Computed values

With DFT-PBEsol, we obtain for Mg2Cd2ZnHg3Te8 [Cm] an alloy formation enthalpy from the Pmm2 parent compounds MgCdHg₂Te₄ and MgCdZn₂Te₄ of 1.009 meV/atom.